Q: What does DFT (r2SCAN) give for PtNi3 (R-3m) (spin-polarized, FM) (remark: doubtful: it includes the strain energy of another functional's geometry)?
A: The enthalpy of formation is 0.02 eV per atom.

Q: What does SevenNet-l3i5 (machine-learned potential) give for InGa2AlO6 (R3)?
A: The enthalpy of formation is -2.02 eV per atom.

Task: estimate the PET-OMAD-S (machine-learned potential) result for ordered Sn0.25Ge0.75 (P-4m2).
Answer: enthalpy of formation 0.04 eV per atom

Q: What does DFT (r2SCAN) give for TaWN2 (Pmm2) (remark: doubtful: it includes the strain energy of another functional's geometry)?
A: The enthalpy of formation is -0.78 eV per atom.